First-principles data

We ran r²SCAN+rVV10 shifted to the HSE06 gap on BaCuCmSe$_3$ [Cmcm] and found that its refractive index n (λ → ∞) is 2.62, its electronic dielectric constant is 6.87, its optical constant n at 589 nm is 2.86, its long-wavelength birefringence is 0.096, its refractive-index anisotropy at 589 nm is 0.122 and its threshold energy for direct absorption of 1 per micrometer is 2.46 eV.